Computed values

compound	case	theory	remark	result
low-density amorphous InGaZnO4 (4.75 g/cm³)	O atom (of a hydroxyl; neighbours Zn at 2.00 Å (which has 3 O), Zn at 2.04 Å (5 O); H at 0.968 Å; 0.97 Å from the defect) at interstitial H (charge -1; as a hydroxyl; nearest metals Zn at 2.5 Å, Zn at 2.5 Å, Zn at 3.2 Å, Ga at 3.6 Å and In at 3.6 Å)	HSE06 ΔSCF on r²SCAN geometries	a learned potential made the glass; metals trap two of the electrons, and in HSE06 such forms are almost never as stable as charge +1; without the cell's charged background, about 0.2 eV higher per unit of positive charge	O 1s XPS binding energy shift vs. the mean over O atoms in the defect-free film 0.19 eV
SiO2/4H-SiC (polar faces)	O atom (bonded to 2 Si at 1.62 to 1.63 Å with an angle of 147°; 3.2 Å from the defect's centre; 3.8 Å into the amorphous SiO2 from the interface at the Si face (0001) of 4H-SiC) at a Si dangling bond (backed by three O) (charge 0; spin moment 1 μB; 4.6 Å into the amorphous SiO2 from the interface at the Si face (0001) of 4H-SiC) in a stack	PBEsol ΔSCF on HSE06 geometries	atoms' shifts narrowly missed their lab check; one small model of the interface; the mean of any spin-split line	change in the same atom's O 1s binding energy on introducing the defect -0.01 eV
amorphous InGaZnO_x (In/Ga/Zn molar ratio 2/2/1)	O atom (neighbours Ga at 1.82 Å (which has 4 O), In at 2.11 Å (5 O), In at 2.27 Å (6 O); 2.36 Å from the defect) at interstitial H (charge -1; as H on metal; nearest metals In at 2.0 Å, Ga at 2.1 Å, In at 2.2 Å, Ga at 2.6 Å and Ga at 3.0 Å)	r²SCAN ΔSCF	not checked against measurements; a learned potential made the glass; usually not the lowest form at this charge; without the cell's charged background, about 0.2 eV higher per unit of positive charge	O 1s XPS binding energy shift vs. the mean over O atoms in the defect-free film -0.40 eV
hydroxylated (0001) surface of α-Al2O3 with a bridging OH density of 15.3 nm⁻²	O atom (bonded to O of the surface; accepting 2 H bonds from O) of adsorbed atomic O, θ = 0.73 nm⁻²	HSE06 ΔSCF on r²SCAN+rVV10 geometries	not checked against measurements; less sure, as electrons probably drifted into a level that the hole pulls down	ΔBE(O 1s) vs. gas-phase H2O (reference O bonded to 2 H) -4.61 eV